Computed values

crystal & space group & system & theory & remark & result \\
\hline
ordered SnBiTe$_{1.5}$Se$_{1.5}$ & Pm & SL with (m, n) = (1, 1) & r2SCAN+rVV10 & - & V/N 30.4 Å^3/atom \\
ZrMnCoPb & F-43m & - & DFT (LDA) & not the ground state & density of states N(E) averaged over approximately E$_F$ ± 0.4 eV 1.283 states/eV per atom; spin polarization near the Fermi level -45.59 %; maximum spin magnetic moment on a single atom 2.625 μB \\